[HISS] bixbyite In2O3 (space group Ia-3), Mg on In's site next to a vacancy of In, on the In site with 6 O neighbours at a mean 2.18 Å and the In site with 6 O neighbours at a mean 2.19 Å, net spin 4 μB at charge +2 and 3 μB at charge +1 (remark: the same atoms are lower as another defect; the host also self-traps holes; such values missed their lab check): vertical absorption energy for exciting a valence band electron to the defect at charge +2 = 2.21 eV
[HSE06] beta-Ga2O3 (space group C2/m), nearest-neighbor H_i–C_O pair, at the O site with 3 Ga neighbors (average distance 1.91 Å), spin moment 0 μB in the +1 charge state and 1 μB in the 0 charge state, with the +1 charge state in a metastable structure (remark: a lower electronic state was found; one charge is never the lowest (negative U); such energies were too low in their lab check): vertical electron photoionization energy of the defect in charge state 0 = 4.03 eV